Calculated properties

Task: estimate the r2SCAN+rVV10 result for Cu2Sb2Se5 in C2/m.
Answer: NN Cu–Se separation 2.35 Å and NN Sb–Se separation 2.61 Å

Task: estimate the r2SCAN result for CaSi2B2O8 in Pnma.
Answer: NN B–O separation 1.45 Å, NN Si–O separation 1.62 Å and NN Ca–O separation 2.39 Å

Q: What does r2SCAN+rVV10 give for NaNbCl6 in P21/c?
A: The NN Nb–Cl separation is 2.28 Å and the NN Na–Cl separation is 2.75 Å.

Task: estimate the r2SCAN result for Ta2Mo2C3 in C2/m.
Answer: NN Mo–C separation 2.11 Å and NN Ta–C separation 2.15 Å

Task: estimate the r2SCAN result for BiFeIrO6 in P-31c.
Answer: NN Ir–O separation 1.96 Å, NN Fe–O separation 2.07 Å and NN Bi–O separation 2.19 Å

Task: estimate the r2SCAN result for PbTaS2 in P63/mmc.
Answer: NN Ta–S separation 2.48 Å and NN Pb–S separation 2.94 Å

Task: estimate the r2SCAN result for ZnAl2GeN4 in I-42m.
Answer: NN Ge–N separation 1.86 Å, NN Al–N separation 1.89 Å and NN Zn–N separation 2.03 Å

Task: estimate the r2SCAN+rVV10 result for Ba2Ag in Pnma.
Answer: nearest-neighbour Ag–Ag distance 2.92 Å and NN Ba–Ag separation 3.43 Å

Task: estimate the r2SCAN result for ordered Cd0.5Zn0.5S in P-4m2.
Answer: NN Zn–S separation 2.35 Å and NN Cd–S separation 2.53 Å

Task: estimate the r2SCAN result for cubic quadruple perovskite SrMn7O12.
Answer: NN Mn–O separation 1.93 Å and NN Sr–O separation 2.66 Å

Task: estimate the r2SCAN result for Fe2InO4 in P2/c.
Answer: NN Fe–O separation 1.93 Å and NN In–O separation 2.19 Å

Task: estimate the r2SCAN result for beta-Si3N4.
Answer: NN Si–N separation 1.73 Å

Task: estimate the r2SCAN+rVV10 result for Nb2CTeSe in P3m1.
Answer: NN Nb–C separation 2.24 Å, NN Nb–Se separation 2.62 Å and NN Nb–Te separation 2.84 Å

Q: What does r2SCAN give for LaPt2ZnSi in P4/nmm?
A: The NN Pt–Si separation is 2.41 Å, the NN Pt–Zn separation is 2.63 Å and the NN La–Pt separation is 3.18 Å.

Task: estimate the r2SCAN+rVV10 result for Sr3Ir in Cmcm.
Answer: NN Sr–Ir separation 3.00 Å

Task: estimate the r2SCAN+rVV10 result for C10H14CuIS2 in C2/m.
Answer: NN C–H separation 1.08 Å, nearest-neighbour C–C distance 1.39 Å, NN C–S separation 1.78 Å, NN Cu–S separation 2.28 Å and NN Cu–I separation 2.64 Å